monoclinic LiSbO3 (lithium antimonate) (space group C2/m, monoclinic), element: Li, temperature: 800, vacancies: 2 / PET-MAD, by classical dynamics / base-10 logarithm of the lithium tracer diffusivity D* (or its upper bound) at 800 K and 2% vacancies on the Li sublattice, by MD using a universal MLIP: -5.99 cm²/s / base-10 logarithm of the lithium ion conductivity (or its upper limit) at 800 K with 2% vacancies on the lithium sublattice from molecular dynamics using a universal machine-learning potential: -1.08 S/cm